Q: What does RPBE + defect scattering theory give for Ag(Ni) in nickel monosilicide (NiSi) [Pnma] (remark: not checked against measurements)?
A: The average residual resistivity per at.% over crystal directions, dilute limit is 1.71 μΩ cm per at.%.

Q: What does scalar-relativistic r²SCAN give for an isolated pair of neutral Na and Re atoms (lowest electronic state found, spin-unrestricted)?
A: The expectation value of the total spin-squared operator S² at r = 0.25 Å is 0.00, the expectation value of the total spin-squared operator S² at r = 0.3 Å is 2.02, the expectation value of the total spin-squared operator S² at r = 0.35 Å is 2.01, the expectation value of the total spin-squared operator S² at r = 0.4 Å is 2.01, the expectation value of the total spin-squared operator S² at r = 0.45 Å is 2.03 and the expectation value of the total spin-squared operator S² at r = 0.5 Å is 2.07.

Q: What does r²SCAN-D4//ωB97X-D3(BJ) give for gaseous HfF3(NH2) (name: amidotrifluorohafnium) (remark: not checked against measurements)?
A: The ionisation energy (vertical) is 10.37 eV, the ionization energy (adiabatic) is 9.81 eV, the AEA is 0.09 eV and the VDE of the anion is 1.71 eV.

Task: estimate the rev-vdW-DF2//r²SCAN+rVV10 result for the ligand transfer O* + Hacnac → O-H* + acnac* (acnac = 4-iminopent-2-en-2-olate), which hands acnac to a top Mo atom (originally bonded to 6 O) on bare α-MoO3(010) (1.29 nm² cell) (remark: not checked against measurements; its electronic state is in doubt; the slab may be too thin).
Answer: E_ads of the reactant prior to reaction (more negative = stronger binding) -0.61 eV

Task: estimate the B3LYP-D4/C-PCM result for the aqueous cleavage of the Ge-Ge bond of GeH2(GeH3)-GeH3 (a cluster model of germanium) by HF (3 further explicit waters, etchant at 1 mol/L, direct path with no adduct) (remark: this method missed its lab check; ωB97M-V's barriers for Ge and SiGe are far above those from measured etch rates).
Answer: Gibbs energy change at 25 °C on going from the structure at the foot of the ωB97M-V barrier to the one at its top 166.5 kJ mol⁻¹

Task: estimate the r²SCAN+rVV10 result for zinc blende Al0.67Sc0.33N with Mg on 2.08% of the cation sites and Ti on 2.08% of the cation sites (stress-free, one quasi-random Al30Sc16TiMgN48 cell).
Answer: effective coordination number (ECN) of Ti 4.0, average bond length of Ti 1.929 Å, effective coordination number (ECN) of N 3.8 and average bond length of N 1.953 Å

Q: What does HSE06 ΔSCF on r²SCAN geometries give for an O atom (neighbours Ga at 1.84 Å (which has 4 O), Zn at 1.91 Å (4 O), Zn at 1.91 Å (4 O); 3.47 Å from the defect) at an O vacancy holding one H (charge -1; as H on metal; the missing O was bonded to 2 Ga and 1 Zn; nearest metals In at 2.0 Å, In at 2.1 Å, In at 2.4 Å, Ga at 2.8 Å and Ga at 3.5 Å) in a-InGaZnO4 (remark: not checked against measurements; a learned potential made the glass; it may ionize in a larger cell; metals trap two of the electrons, and in HSE06 such forms are almost never as stable as charge +1; without the cell's charged background, about 0.2 eV higher per unit of positive charge)?
A: The O 1s BE shift vs. mean O BE of the defect-free film is -0.53 eV.

Task: estimate the r²SCAN on HSE06 geometries result for F on C's site in 4H-SiC [P63mc] (4H polytype, charge +2, spin 1/2, on the quasi-cubic site of C, about Cs symmetry, nucleus: Si with 4 C at 1.87 to 1.91 Å, 2.88 Å from the atom with the most spin, mean of 2 alike) (remark: this charge is never the stable one).
Answer: site spin magnetisation (Voronoi-cell integration) 0.016 electrons